DFT results

We ran HSE on the (11-20) face of HfZr2TiN4 [P3m1, no. 156] (6.2 Å film) and found that its density of states within about 0.2 eV of the Fermi energy is 0.346 states/eV per atom. We ran HISS on Sr2IrGa2 [C2/m, no. 12] and found that its density of states within about 0.2 eV of the Fermi energy is 0.490 states/eV per atom. When the (010) surface of La6Te3SeS2 [C2/m] (6.4 Å film) is calculated with EV93, the density of states within about 0.2 eV of the Fermi energy is 0.766 states/eV per atom. When the (10-10) face of Mg3Y3Pt2Al [P-62m, no. 189] (12.9 Å film) is calculated with r2SCAN+SOC (remark: doubtful), the density of states within about 0.2 eV of the Fermi energy is 0.691 states/eV per atom.